DFT results

With HSE, we obtain for Rb2PtC2 in P-3m1, #164 a calculated minimum vertical gap between the valence and conduction bands of 1.81 eV. With HSE, we obtain for Rb2SbCl5 in I4mm, #107 a calculated minimum vertical gap between the valence and conduction bands of 4.43 eV and a calculated band-gap energy (incl. SOC) of 4.05 eV. With HSE, we obtain for KSnP in P63mc, #186 a calculated minimum vertical gap between the valence and conduction bands of 1.53 eV. With HSE, we obtain for skutterudite RhAs3 a calculated minimum vertical gap between the valence and conduction bands of 0.10 eV. Calculations on KAlTe2 in I4/mcm, #140 with HSE yield a calculated minimum vertical gap between the valence and conduction bands of 2.57 eV. Calculations on LaCuAsI in P-3m1, #164 with HSE yield a calculated minimum vertical gap between the valence and conduction bands of 1.86 eV. With HSE, we obtain for tetragonal LaOF in P4/nmm a calculated minimum vertical gap between the valence and conduction bands of 6.45 eV. With HSE, we obtain for PtTe2Br6 in P-1, #2 a calculated minimum vertical gap between the valence and conduction bands of 2.11 eV. Calculations on RbYBeS3 in Cmcm with HSE yield a calculated minimum vertical gap between the valence and conduction bands of 3.64 eV. Calculations on BaScO2F in P4/mmm with HSE06+D3 yield a calculated minimum vertical gap between the valence and conduction bands of 5.32 eV, a density of 5.54 g cm⁻³ and an energy relative to competing phases of 81 meV atom⁻¹. Calculations on Sr2AlSbO6 in P4/mmm, #123 with HSE yield a calculated minimum vertical gap between the valence and conduction bands of 4.02 eV, a density of 5.91 g cm⁻³ and an energy relative to competing phases of 51 meV atom⁻¹. Calculations on BaCa(BO3)F in P-62m, #189 with HSE yield a calculated minimum vertical gap between the valence and conduction bands of 4.71 eV.